DFT results

amorphous multicomponent oxide with In, Ga and Zn cations in a mole ratio of 5:1:3, Ga atom (bonded to 4 O; 3.47 Å from the defect) at interstitial H (charge +1; as a hydroxyl; nearest metals Ga at 2.4 Å, Zn at 2.5 Å, Zn at 2.6 Å, Zn at 3.1 Å and Ga at 3.2 Å); HSE06 on r²SCAN geometries (remark: such values missed their lab check; a learned potential made the glass; includes a lasting rearrangement of the glass); ⁷¹Ga quadrupolar coupling constant C_Q: 19.9 MHz
the gas-phase dissociation AlH(SiH3)⁺ → Al(SiH3) + H⁺; ωB97M-V//ωB97X-D3(BJ) (remark: not checked against measurements); ΔE_diss(0 K): 9.01 eV